First-principles data

* monoclinic Mn2Cl2BrI in Cm, #8, neutral missing Cl atom (v_Cl) (site 2 of 2), 24-atom cell: DD-RSH-CAM net spin moment of the cell 1 μB, largest spin moment on one atom 4.717 μB